Calculated properties

a rhombohedral Zn5SeTe4(11-20) slab (R3m, no. 160) (8.5 Å film) was studied in HSE06, where its electron affinity equals 3.15 eV. Neutral Si_Ge (site 2 of 2) in trigonal Si2CGe (P3m1, no. 156) (32-atom cell) was studied in r2SCAN, where its mean outward NN displacement Δr around the defect equals -0.025 Å and its displacement d_max of the most displaced host atom equals 0.030 Å. Within r2SCAN, Pb substituting for Ga in full-Heusler Co2ZrGa (Fm-3m) (1 in 8) is found to have a density of states within about 0.4 eV of the Fermi energy of 0.471 states/eV per atom, a spin polarisation near the Fermi level of 37.13 %, a net spin magnetic moment per cell of 9.162 Bohr magnetons and a maximum site-projected spin moment of 0.926 Bohr magnetons. Within r2SCAN, trigonal InGaBAs3 (P3m1, no. 156) is found to have a density of states within about 0.4 eV of the Fermi energy of 0.041 states/eV per atom. tetragonal SrCa2F6 (I4/mmm, no. 139) was studied in PET-MAD-S 1.6 (machine-learned potential), where its formation energy from the elements equals -4.26 eV/atom. Within vdW-DF2, neutral Hf_i in trigonal HfTe2 (P-3m1, no. 164) (under +1.2% of biaxial strain in the (0001) plane, 27-atom cell) is found to have a density of states within about 0.4 eV of the Fermi energy of 0.353 states/eV per atom. Within PBE, the (100) surface of Fe4Ni (C2/m) (5.7 Å film) is found to have a total magnetic moment per atom of 2.36 μB per atom. monoclinic YSc2Al2GaN6 (C2, no. 5) was studied in MACE-MPA-0 (machine-learned potential), where its Γ-point frequency of the computational cell's topmost phonon branch equals 650.5 cm-1 and its energy of mixing ΔE_mix (reference states: YSc4GaN6 and YAl4GaN6, both in space group C2) equals 48.98 meV atom⁻¹.